Computed values

Crystal; Space group; Functional; Formation energy [eV per atom]
UBa2Te4; Pbam, no. 55; r2SCAN+rVV10; -1.62